Calculated properties

Calculations on the elementary step CHCHCHCHCH* + O* → CHCHCHCHC* + OH* on Ru(10-11) with rev-vdW-DF2 yield a C-H distance in the transition state (breaking bond) of 1.30 Å, a H-O distance in the transition state (forming bond) of 1.39 Å, a magnitude of the transition state's imaginary frequency (rigid slab) of 1283 cm-1, a net Bader charge on the adsorbate in the transition state of -1.49 e and a zero-point correction to the forward barrier of -0.10 eV.